formula	symmetry	system	functional	result
nickel dioxide	Fd-3m, No. 227	-	GGA-PBE	D_calc 4.743 g cm⁻³; average distance from each atom to its closest neighbor 1.886 Å; lattice constant a 7.979 Å; average distance from the Ni site to its 6 nearest neighbors 1.886 Å
YHg	Pm-3m, No. 221	+2% biaxial (001) strain at constant perpendicular cell length	rSCAN	near-Fermi-level density of states (DOS, window half-width ≈ 0.2 eV) 0.800 states/eV per atom; mean Fermi speed 4.639 10⁵ m/s; energy difference ΔE with respect to the unstrained lattice 9.432 meV per atom; direction-averaged in-plane stress σ_ip (positive for tension) 2.872 GPa